r2SCAN+rVV10 with HSE06 band edges run on LiInSe2 in Pna21, F on Se's site, site 4a at 0.08 0.12 0.37, in the growth that favours it most finished: energy of defect formation with the Fermi level at the gap centre = 1.70 eV
r2SCAN with HSE06 band edges run on TaON in C2/m, interstitial H, in the growth that favours it most finished: energy of defect formation with the Fermi level at the gap centre = 0.39 eV
r2SCAN+rVV10 with HSE06 band edges run on β-KBiS2, bismuth vacancy (V_Bi), in the growth that favours it most (remark: further charges may be stable) finished: energy of defect formation with the Fermi level at the gap centre = 2.05 eV
r2SCAN with HSE06 band edges run on orthorhombic Cu2CdSnS4 in Pmn21, no. 31, hydrogen interstitial defect (H_i), in the growth that favours it most (remark: further charges may be stable) finished: energy of defect formation with the Fermi level at the gap centre = 1.38 eV